According to r2SCAN meta-GGA, tetragonal BaDy2PdO5 (space group P4/mbm, No. 127) has a modulus of rigidity (G) of 71.5 GPa, a Young's modulus of 185 GPa, a Poisson's ratio of 0.29, a crystallographic density Dx of 8.68 g cm⁻³, a hydrostatic bulk modulus of 150 GPa and a universal elastic anisotropy index of 0.29. According to r2SCAN meta-GGA, orthorhombic V6AuSn (space group Amm2, No. 38) has a modulus of rigidity (G) of 58.6 GPa, a Young's modulus of 154 GPa, a Poisson's ratio of 0.31, a crystallographic density Dx of 8.49 g cm⁻³, a hydrostatic bulk modulus of 137 GPa and a universal elastic anisotropy index of 0.93. At the r2SCAN meta-GGA level, tetragonal Ba3Y2O6 (space group I4/mmm, No. 139) shows a modulus of rigidity (G) of 37.5 GPa, a Young's modulus of 98.9 GPa, a Poisson's ratio of 0.32, a crystallographic density Dx of 5.54 g cm⁻³, a hydrostatic bulk modulus of 90.7 GPa and a universal elastic anisotropy index of 0.67. At the r2SCAN meta-GGA level, rhombohedral CaY2Au4In (space group R-3m, No. 166) shows a modulus of rigidity (G) of 26.7 GPa, a Young's modulus of 72.5 GPa, a Poisson's ratio of 0.36, a crystallographic density Dx of 10.6 g cm⁻³, a hydrostatic bulk modulus of 85.3 GPa and a universal elastic anisotropy index of 0.14. At the r2SCAN+U level, Ba2YMn3O7 (space group Pmmm) shows a modulus of rigidity (G) of 69.7 GPa, a Young's modulus of 176 GPa, a Poisson's ratio of 0.26, a crystallographic density Dx of 5.88 g cm⁻³, a hydrostatic bulk modulus of 120 GPa and a universal elastic anisotropy index of 0.37. According to r2SCAN meta-GGA, tetragonal SrAg2Si2 (space group I4/mmm, No. 139) has a modulus of rigidity (G) of 46.5 GPa, a Young's modulus of 116 GPa, a Poisson's ratio of 0.25, a crystallographic density Dx of 5.91 g cm⁻³, a hydrostatic bulk modulus of 77.5 GPa and a universal elastic anisotropy index of 0.15. As measured, it has a density of 5.94 g/cm³ (ThCr2Si2 type, X-ray density, X-ray diffraction). At the r2SCAN+rVV10 level, tetragonal AgAlGeSe4 (space group I-4, No. 82) shows a modulus of rigidity (G) of 16.4 GPa, a Young's modulus of 43.0 GPa, a Poisson's ratio of 0.31, a crystallographic density Dx of 4.88 g cm⁻³, a hydrostatic bulk modulus of 36.9 GPa and a universal elastic anisotropy index of 1.6. According to r2SCAN meta-GGA, orthorhombic Zr3AlS (space group Cmcm, No. 63) has a modulus of rigidity (G) of 55.8 GPa, a Young's modulus of 145 GPa, a Poisson's ratio of 0.30, a crystallographic density Dx of 5.48 g cm⁻³, a hydrostatic bulk modulus of 122 GPa and a universal elastic anisotropy index of 2.5. According to r2SCAN meta-GGA, tetragonal LaZn12 (space group I4/mmm, No. 139) has a modulus of rigidity (G) of 59.5 GPa, a Young's modulus of 146 GPa, a Poisson's ratio of 0.23, a crystallographic density Dx of 7.50 g cm⁻³, a hydrostatic bulk modulus of 88.6 GPa and a universal elastic anisotropy index of 0.16. According to r2SCAN meta-GGA, V2IrN (space group R3m) has a modulus of rigidity (G) of 153 GPa, a Young's modulus of 394 GPa, a Poisson's ratio of 0.28, a crystallographic density Dx of 11.4 g cm⁻³, a hydrostatic bulk modulus of 304 GPa and a universal elastic anisotropy index of 0.26. At the r2SCAN+rVV10 level, rhombohedral Rb2K2ZnSb2 (space group R-3m, No. 166) shows a modulus of rigidity (G) of 6.3 GPa, a Young's modulus of 16.3 GPa, a Poisson's ratio of 0.30, a crystallographic density Dx of 3.02 g cm⁻³, a hydrostatic bulk modulus of 13.5 GPa and a universal elastic anisotropy index of 1.9. According to r2SCAN meta-GGA, HfNbMo2 (space group P4/mmm) has a modulus of rigidity (G) of 40.0 GPa, a Young's modulus of 112 GPa, a Poisson's ratio of 0.40, a crystallographic density Dx of 11.1 g cm⁻³, a hydrostatic bulk modulus of 189 GPa and a universal elastic anisotropy index of 1.2. At the r2SCAN meta-GGA level, BaPr2ZnO5 (space group I4/mcm) shows a modulus of rigidity (G) of 66.6 GPa, a Young's modulus of 170 GPa, a Poisson's ratio of 0.27, a crystallographic density Dx of 6.93 g cm⁻³, a hydrostatic bulk modulus of 125 GPa and a universal elastic anisotropy index of 0.04. According to r2SCAN+rVV10, MgAlC (space group R-3m) has a modulus of rigidity (G) of 47.0 GPa, a Young's modulus of 122 GPa, a Poisson's ratio of 0.30, a crystallographic density Dx of 2.57 g cm⁻³, a hydrostatic bulk modulus of 98.3 GPa and a universal elastic anisotropy index of 5.3. According to r2SCAN meta-GGA, hexagonal YCo3Zn2 (space group P6/mmm, No. 191) has a modulus of rigidity (G) of 57.7 GPa, a Young's modulus of 150 GPa, a Poisson's ratio of 0.30, a crystallographic density Dx of 7.46 g cm⁻³, a hydrostatic bulk modulus of 127 GPa and a universal elastic anisotropy index of 0.24. According to r2SCAN meta-GGA, orthorhombic VWMo3 (space group Cmcm, No. 63) has a modulus of rigidity (G) of 120 GPa, a Young's modulus of 313 GPa, a Poisson's ratio of 0.30, a crystallographic density Dx of 11.4 g cm⁻³, a hydrostatic bulk modulus of 267 GPa and a universal elastic anisotropy index of 0.32.